DFT results

diffusion of rhenium along the Σ3 (111)[1-10] symmetrical tilt grain boundary in body-centered cubic molybdenum | RPBE (remark: the same calculation in r2SCAN missed its lab check) | migration barrier of the pair of substitutional Re and a vacancy on Mo sites (along [1-10]): 1.35 eV | migration barrier of the pair of substitutional Re and a vacancy on Mo sites (along [11-2]): 1.81 eV | migration barrier of the Re interstitial or interstitialcy (along [1-10]): 1.31 eV | migration barrier of the Re interstitial or interstitialcy (along [11-2]): 1.31 eV